Computed values

compound  space group  case  method  remark  result
In2GaSbP2  C2/m  -  PBEsol  -  average DOS within approximately ±0.4 eV of the Fermi level 0.410 states/eV per atom; energy of mixing ΔE_mix (reference states: In2GaSb3 and In2GaP3, both in space group C2/m) 8.283 meV atom⁻¹
TaV2Ni6Zn3  Cmmm  -  MS-PBEl  -  average DOS within approximately ±0.4 eV of the Fermi level 0.633 states/eV per atom
Rh3Pt13  Amm2  neutral Rh vacancy (next to 11 Pt and 1 Rh), 32-atom cell  LDA  -  average DOS within approximately ±0.4 eV of the Fermi level 1.558 states/eV per atom
W5Mo3  R32  neutral N interstitial, 32-atom cell  OFR2  -  average DOS within approximately ±0.4 eV of the Fermi level 0.561 states/eV per atom
SnCoTi4  P4/mcc, no. 124  In dopant on a Sn site, 1 in 4  PBEsol  -  average DOS within approximately ±0.4 eV of the Fermi level 1.337 states/eV per atom
Gd2C3  I-43d  -  PBEsol  -  average DOS within approximately ±0.4 eV of the Fermi level 0.579 states/eV per atom; spin polarization near the Fermi level -44.96 %; highest spin moment of any atom 6.877 μB
La6Al2O  Fm-3m  neutral Al-on-La antisite, 36-atom cell  HSE12  -  average DOS within approximately ±0.4 eV of the Fermi level 0.622 states/eV per atom
Ca3Pd4Al4  I-42m  -  rMS-RPBEl  -  average DOS within approximately ±0.4 eV of the Fermi level 0.469 states/eV per atom
half-Heusler MgPdSb  F-43m  -  MS-PBEl  -  average DOS within approximately ±0.4 eV of the Fermi level 0.390 states/eV per atom
SnAu2Ba2  C2/m, no. 12  -  HSE06  -  average DOS within approximately ±0.4 eV of the Fermi level 0.270 states/eV per atom
MnFe2Cd  P4/mmm  Mg substituting for Mn, 1 in 8  r2SCAN  -  average DOS within approximately ±0.4 eV of the Fermi level 0.730 states/eV per atom; spin polarization near the Fermi level -58.46 %; total spin magnetic moment of the cell 70.81 μB; highest spin moment of any atom 3.821 μB
Ga6V6Hf  Immm, no. 71  -  r²SCAN+D3(BJ)-ATM  -  average DOS within approximately ±0.4 eV of the Fermi level 0.783 states/eV per atom
PtAuGa2  Pmc21  -  optB86b-vdW  -  average DOS within approximately ±0.4 eV of the Fermi level 0.281 states/eV per atom
ZrNi4P2  P42/mnm  -  BEEF-vdW  -  average DOS within approximately ±0.4 eV of the Fermi level 0.711 states/eV per atom
BaMnNiP2  I-4m2  Cd substituting for Mn, 1 in 5  SOGGA  -  average DOS within approximately ±0.4 eV of the Fermi level 0.673 states/eV per atom
V2NiS4  P-1, no. 2  Ti dopant on a vanadium site, 1 in 10  HSE06  doubtful: the cell isn't fully relaxed  average DOS within approximately ±0.4 eV of the Fermi level 0.291 states/eV per atom
MgY2Cu2  P4/mbm  -  PBEsol  -  average DOS within approximately ±0.4 eV of the Fermi level 0.867 states/eV per atom
AlMn  Pm-3m, no. 221  Pt dopant on a Mn site, 25% Pt  r²SCAN+rVV10  -  average DOS within approximately ±0.4 eV of the Fermi level 0.432 states/eV per atom; spin polarization near the Fermi level -29.35 %; total spin magnetic moment of the cell 9.637 μB; highest spin moment of any atom 3.411 μB
ordered Hf0.75Zr0.25N  P-6m2, no. 187  neutral Zr vacancy, 32-atom cell  BEEF-vdW  -  average DOS within approximately ±0.4 eV of the Fermi level 0.254 states/eV per atom
Sc9Ga3O2  P-3m1  Pb substituting for Ga (site 2 of 2), 1 in 6  r2SCAN  -  average DOS within approximately ±0.4 eV of the Fermi level 0.866 states/eV per atom
WC-type NbN  P-6m2  Mo substituting for Nb, 1 in 18  HSE06  -  average DOS within approximately ±0.4 eV of the Fermi level 0.065 states/eV per atom
Hf2PdNi3Al2  P-4m2  neutral Al-on-Hf antisite, 32-atom cell  HSE06  -  average DOS within approximately ±0.4 eV of the Fermi level 0.427 states/eV per atom
In3Rh2Ti3  P-62m, no. 189  neutral antisite Rh on the Ti sublattice, 24-atom cell  optPBE-vdW  -  average DOS within approximately ±0.4 eV of the Fermi level 0.736 states/eV per atom
SnAu3Ag2  C2, no. 5  -  mTASK  -  average DOS within approximately ±0.4 eV of the Fermi level 0.263 states/eV per atom